Simulation summary

SevenNet-0+D3(BJ) (machine-learned potential) run on zinc tin antimonide in No. 122, +1.5% biaxial strain in the (110) plane, other dimensions held finished: minimum optical phonon frequency ω_min at the Γ point (imaginary modes negative) = 48.65 cm⁻¹
WC run on Ni2AuIn in P4/mmm finished: E_form = -0.08 eV atom⁻¹
vdW-DF-cx run on HfTiPd in No. 129 (remark: doubtful: it includes the strain energy of another functional's geometry) finished: E_form = -0.48 eV atom⁻¹
r2SCAN+rVV10 run on Ge3SiC4 in No. 187 finished: mean atomic volume = 15.1 A^3/atom
DFT-PBEsol run on ZrTa in No. 129 finished: c13 = 103.6 GPa, c33 = 162.4 GPa, c44 = 51.81 GPa, ħω_p (directional average) = 5.808 eV, in-plane Drude plasma frequency = 6.271 eV, c-axis unscreened plasma energy = 4.750 eV
optB88-vdW run on In5Cu in No. 164 finished: calculated energy gap = 0.00 eV
AM05 run on TaTiMo2P4 in No. 38 finished: electronic density of states near the Fermi level (within about 0.2 eV) = 0.353 states/eV per atom
DFT-PBEsol run on Ca3SbCl3 in No. 221 finished: maximum zone-centre vibrational frequency of the computational cell = 261.5 cm⁻¹, VRH Poisson's ratio = 0.235, polycrystalline longitudinal sound velocity = 4.795 km s⁻¹, transverse sound velocity v_t of the polycrystalline aggregate = 2.821 km s⁻¹, elastic-constant Debye temperature T_D = 302.6 K